At the PBEsol level, Cu2S4SnZn in I-4, tetragonal (-2.25% strain along the [001] axis, no transverse cell relaxation) shows a nearest-neighbor distance averaged over all atoms of 2.285 Å, a d_min(Cu–first shell) of 2.257 Å and a longest Cu bond length in the first coordination shell of 2.258 Å.
At the r²SCAN level, B7Ta6W in C2/m, monoclinic (at the lattice parameters of Ta6WC7) shows a nearest-neighbor distance averaged over all atoms of 2.217 Å and an average of the 6 shortest interatomic distances from the B site of 2.227 Å.
According to PBEsol, Au3Cu3Sn2 in Amm2, orthorhombic (shear strain of +3% between the [010] and [100] directions) has a nearest-neighbor distance averaged over all atoms of 2.656 Å, a d_min(Sn–first shell) of 2.719 Å and a longest Sn bond length in the first coordination shell of 3.088 Å.
According to r2SCAN+D3(BJ), ordered ZrSe1.5Te0.5 in P3m1, trigonal (at the lattice parameters of W2Se3Te) has a nearest-neighbor distance averaged over all atoms of 2.663 Å and an average of the 6 shortest interatomic distances from the Zr site of 2.692 Å.
According to r2SCAN+D3(BJ), S4Se2Sn2Ti in P3m1, trigonal (shear strain of +4.5% between the [1-100] and [0001] directions) has a nearest-neighbor distance averaged over all atoms of 2.544 Å, a d_min(Ti–first shell) of 2.446 Å and a longest Ti bond length in the first coordination shell of 2.599 Å.
At the r²SCAN level, AuCuSn2 in R3 (+2% biaxial strain in the (0001) plane, other dimensions held) shows a nearest-neighbor distance averaged over all atoms of 2.671 Å, a d_min(Cu–first shell) of 2.499 Å and a longest Cu bond length in the first coordination shell of 2.935 Å.
At the PBEsol level, alpha-AlF3 in R-3c, rhombohedral (shear strain of +1.5% between the [1-100] and [11-20] directions) shows a nearest-neighbor distance averaged over all atoms of 1.806 Å, a d_min(Al–first shell) of 1.802 Å and a longest Al bond length in the first coordination shell of 1.814 Å.
At the PBE level, L12 Pt3Zn in Pm-3m, cubic (at the lattice parameters of NiPt3) shows a nearest-neighbor distance averaged over all atoms of 2.741 Å and an average of the 12 shortest interatomic distances from the Zn site of 2.741 Å.
According to r²SCAN, CSnZr2 MAX phase (under biaxial strain of +1.5% in the (0001) plane, other dimensions fixed) has a nearest-neighbor distance averaged over all atoms of 2.533 Å, a d_min(Zr–first shell) of 2.335 Å and a longest Zr bond length in the first coordination shell of 2.335 Å.
At the PBEsol level, a sheet of NaInI4 shows a nearest-neighbor distance averaged over all atoms of 2.939 Å, a thickness excluding van der Waals radii of 3.458 Å, an a-axis length of 4.281 Å, a cell length b of 7.700 Å and an average of the 6 shortest interatomic distances from the In site of 2.941 Å.
According to PBE, Pb3S3Se2Zn2 in R3m, rhombohedral (at the lattice parameters of Pb3Cd2S3Se2) has a nearest-neighbor distance averaged over all atoms of 2.717 Å and an average of the 6 shortest interatomic distances from the Zn site of 2.840 Å.
According to PBEsol, Al2NP in P3m1 (+2% biaxial strain in the (0001) plane, other dimensions held) has a nearest-neighbor distance averaged over all atoms of 2.044 Å, a d_min(P–first shell) of 2.271 Å and a longest P bond length in the first coordination shell of 2.380 Å.
At the PBE level, PtAg in R-3m (on the lattice of NiAg) shows a nearest-neighbor distance averaged over all atoms of 2.713 Å and an average of the 12 shortest interatomic distances from the Pt site of 2.727 Å.
According to PBE+D3(BJ), Hf2Se5TeZr in Cm, monoclinic (under biaxial strain of +3% in the (100) plane, other dimensions fixed) has a nearest-neighbor distance averaged over all atoms of 2.697 Å, a d_min(Se–first shell) of 2.654 Å and a longest Se bond length in the first coordination shell of 2.724 Å.
According to PBEsol, C5Hf2Ti2W in R3m, rhombohedral (+2.25% strain along the [1-100] axis, no transverse cell relaxation) has a nearest-neighbor distance averaged over all atoms of 2.204 Å, a d_min(W–first shell) of 2.183 Å and a longest W bond length in the first coordination shell of 2.219 Å.
At the PBEsol level, O6TeY2 in R-3, rhombohedral (at the lattice parameters of La2TeO6) shows a nearest-neighbor distance averaged over all atoms of 1.989 Å and an average of the 3 shortest interatomic distances from the Y site of 2.216 Å.
At the r²SCAN level, O6PbSiTi2 in P4mm, tetragonal (at the lattice parameters of PbTi2GeO6) shows a nearest-neighbor distance averaged over all atoms of 1.917 Å and an average of the 4 shortest interatomic distances from the Si site of 1.948 Å.
At the PBEsol level, AsNaSeTe in P3m1, trigonal (at the lattice parameters of NaSbSeTe) shows a nearest-neighbor distance averaged over all atoms of 2.708 Å and an average of the 4 shortest interatomic distances from the As site of 2.814 Å.
At the PBE level, ordered AlP0.75As0.25 in R3m, rhombohedral (shear strain of +1.5% between the [0001] and [11-20] directions) shows a nearest-neighbor distance averaged over all atoms of 2.392 Å, a d_min(Al–first shell) of 2.384 Å and a longest Al bond length in the first coordination shell of 2.475 Å.
According to PBEsol, AuCo5Sn2 in Amm2, orthorhombic (at the lattice parameters of Pd5AuSn2) has a nearest-neighbor distance averaged over all atoms of 2.500 Å and an average of the 12 shortest interatomic distances from the Co site of 2.823 Å.
According to r²SCAN, CrLaO6Te in P-31c, trigonal (+2.25% strain along the [11-20] axis, no transverse cell relaxation) has a nearest-neighbor distance averaged over all atoms of 2.002 Å, a d_min(La–first shell) of 2.459 Å and a longest La bond length in the first coordination shell of 2.484 Å.
According to PBE, Al4Co6TaTi in Pmm2, orthorhombic (under biaxial strain of -1.5% in the (001) plane, other dimensions fixed) has a nearest-neighbor distance averaged over all atoms of 2.495 Å, a d_min(Ta–first shell) of 2.519 Å and a longest Ta bond length in the first coordination shell of 2.543 Å.
According to PBEsol, Cu6S5Se in P3m1, trigonal (shear strain of +1.5% between the [0001] and [1-100] directions) has a nearest-neighbor distance averaged over all atoms of 2.211 Å, a d_min(S–first shell) of 2.101 Å and a longest S bond length in the first coordination shell of 2.319 Å.
According to PBE+D3(BJ), In3SSe2 in Cm, monoclinic (under biaxial strain of +3% in the (001) plane, other dimensions fixed) has a nearest-neighbor distance averaged over all atoms of 2.631 Å, a d_min(In–first shell) of 2.570 Å and a longest In bond length in the first coordination shell of 2.816 Å.